{"compound": "tetragonal (P42/nmc) phase of Hf₀.₅Zr₀.₅O₂ doped with Pr on 12.5% of cation sites, with 3.12% of the O sites vacant for charge compensation", "system": "stress-free, one quasi-random Hf14Zr14Pr4O62 cell", "method": "r²SCAN+rVV10", "remark": "this method missed its lab check; the tetragonal cell is distorted, and is tetragonal only on average", "orientationally averaged static dielectric constant, clamped cell": 36.8, "lowest eigenvalue of the clamped static dielectric tensor": 25.5, "intermediate principal value of the clamped static dielectric tensor": 38.6, "largest principal static relative permittivity ε^S": 46.4}
{"compound": "rutile-type TiO₂ with 1 Er and 1 Ta substituted on the Ti sublattice per 16-formula-unit cell", "system": "lowest arrangement found, stress-free, space group Cm, the ideal rutile cell's axes a ≤ b, single domain at 0 K and fixed strain", "method": "r²SCAN+rVV10 with PBEsol's Born charges and ε∞", "remark": "this method missed its lab check; the rutile cell can't hold a distortion that may lower it; a very soft mode makes the permittivity uncertain along one axis; functionals disagree on how polar it is; the cell is polar, so this may be a frozen ferroelectric's response; undoped rutile TiO2 comes out much too soft", "Tr(ε_static)/3": 418, "static dielectric tensor component εaa": 448, "static dielectric tensor component εbb": 448, "static permittivity parallel to the c axis": 357}
{"compound": "polar orthorhombic (Pca21) Hf0.25Zr0.75O2 with Sc on 12.5% of the cation sites and compensating vacancies on 3.12% of the O sites", "system": "stress-free, one quasi-random Zr21Hf7Sc4O62 cell", "method": "PBEsol", "orientationally averaged static dielectric constant, clamped cell": 31.5, "clamped static relative permittivity along a (long axis)": 22.2, "static dielectric tensor component ε22 at constant strain": 27.7, "static k value along the polar c axis at fixed strain": 44.5}
{"compound": "perovskite-type CaTiO₃ co-doped on the Ti sublattice with 1 Mg and 1 W per 8 formula units", "system": "lowest arrangement found, stress-free, space group P1, pseudocubic axes a ≤ b ≤ c, single domain at 0 K and fixed strain", "method": "PBEsol", "remark": "the same calculation in r2SCAN+rVV10 missed its lab check; a very soft mode makes the permittivity uncertain along one axis; functionals disagree over twofold along one direction; the cell is polar, so this may be a frozen ferroelectric's response; r2SCAN+rVV10 overestimates undoped CaTiO3's permittivity", "Tr(ε_static)/3": 216, "static dielectric tensor component εaa": 109, "static dielectric tensor component εbb": 368, "static permittivity parallel to the c axis": 171}
{"compound": "tetragonal ZrO₂:Sn (P42/nmc, Sn at 6.25% of cations)", "system": "clamped to the polar phase's (111) plane at +2% biaxial strain, in its own lowest orientation, one quasi-random Zr30Sn2O64 cell", "method": "r²SCAN", "remark": "the same calculation in r2SCAN+rVV10 missed its lab check; the tetragonal cell is distorted, and is tetragonal only on average", "orientationally averaged static dielectric constant, clamped cell": 62.3, "out-of-plane static permittivity at fixed strain, fourfold axis about 55° from the film normal": 31.0, "lowest eigenvalue of the clamped static dielectric tensor": 17.9, "intermediate principal value of the clamped static dielectric tensor": 39.8, "largest principal static relative permittivity ε^S": 129.2}
{"compound": "tetragonal (P42/nmc) ZrO₂ with N on 1.56% and H on 1.56% of the anion sites", "system": "stress-free, Zr32O62NH cell", "method": "LDA", "remark": "the same calculation in r2SCAN+rVV10 missed its lab check", "orientationally averaged static dielectric constant, clamped cell": 39.4, "lowest eigenvalue of the clamped static dielectric tensor": 21.0, "intermediate principal value of the clamped static dielectric tensor": 47.7, "largest principal static relative permittivity ε^S": 49.6}
{"compound": "polar o-HfO₂ with 6.25% of the cations replaced by Ba and 3.12% of the O sites left vacant as compensation", "system": "(111) film at +2% biaxial strain, one quasi-random Hf30Ba2O62 cell", "method": "r²SCAN+rVV10", "remark": "not checked against measurements", "orientationally averaged static dielectric constant, clamped cell": 27.4, "out-of-plane static relative permittivity of the film, strain-clamped": 26.9, "one third of the trace of the optical dielectric tensor": 4.66, "clamped static relative permittivity along a (long axis)": 21.7, "static dielectric tensor component ε22 at constant strain": 25.9, "static k value along the polar c axis at fixed strain": 34.5}